Computed values

crystal; symmetry; expt.; functional; result
Nb5Bi4; I4/m; -; r²SCAN; "crystallographic density Dx 10.46 g/cm^3; cohesive energy (E_coh) 4.63 eV/atom; Fermi-level density of states 0.49 per eV per atom"
C4TiZr3; R-3m, #166; -; r²SCAN; "crystallographic density Dx 6.21 g/cm^3; formation energy with respect to competing phases 47 meV/atom; cohesive energy (E_coh) 7.48 eV/atom; Fermi-level density of states 0.13 per eV per atom"
BaKPt4; F-43m, #216; -; r²SCAN; "crystallographic density Dx 13.04 g/cm^3; formation energy with respect to competing phases -24 meV/atom; cohesive energy (E_coh) 4.89 eV/atom; Fermi-level density of states 0.28 per eV per atom"
B7F64MnSb7W; Cmm2, #35; -; r2SCAN+rVV10; "crystallographic density Dx 3.86 g/cm^3; formation energy with respect to competing phases 69 meV/atom; cohesive energy (E_coh) 4.30 eV/atom"
Ge2La3Si; Pnma, #62; -; r²SCAN; "crystallographic density Dx 6.13 g/cm^3; formation energy with respect to competing phases 28 meV/atom; cohesive energy (E_coh) 4.92 eV/atom; Fermi-level density of states 0.73 per eV per atom"
thortveitite-type calcium pyroarsenate; -; -; r²SCAN; "crystallographic density Dx 3.59 g/cm^3; cohesive energy (E_coh) 4.98 eV/atom"
Li2(NH3)Te; C2/m; -; vdW-DF3-opt2; "crystallographic density Dx 2.61 g/cm^3; formation energy with respect to competing phases 13 meV/atom"
copper aluminum sulfide; Pna2_1, #33; CuAlS2 (I-42d): density 3.45 g/cm³; r2SCAN+rVV10; "crystallographic density Dx 3.53 g/cm^3; formation energy with respect to competing phases 7 meV/atom; cohesive energy (E_coh) 4.47 eV/atom"